Calculated properties

## Hf3CrNi12 (P4/mmm)
DFT (r2SCAN) results
DOS(E_F): 0.49 per eV per atom